Simulation summary

We ran a mean-field microkinetic model on optB88-vdW//rev-vdW-DF2 (worse than guessing on published processes) on thermal ALD of Rh on Rh(211) from Rh(C2H4)2Cp, then N2H4 (doses: 10 Pa for 2 s then 100 Pa for 10 s, with 5 s purges) (remark: this model missed its lab check; every site acts as a step edge in the model; the precursor already loosens a ligand as it lands; the model has no sink for the precursor's carbon, so any that stays limits growth) and found that its T_min of the ALD window (scan range 50–400 °C) is 325 °C.

When thermally driven ALD of Ru on Ru(101̄5) with ruthenium 2,4-pentanedionate, Ru(C5H7O2)3, followed by HCOOH (doses: 10 Pa for 2 s then 100 Pa for 10 s, with 5 s purges, acac: acetylacetonate) is calculated with a mean-field microkinetic model on optB88-vdW//rev-vdW-DF2 (worse than guessing on published processes) (remark: this model missed its lab check; every site acts as a step edge in the model; the precursor already loosens a ligand as it lands; the model has no sink for the precursor's carbon, so any that stays limits growth), the T_min of the ALD window (scan range 50–400 °C) is 225 °C.